DFT results

r2SCAN+rVV10 predicts that AgCd2AlTe4 (space group I-42m) has a formation energy per atom of -0.5 eV per atom.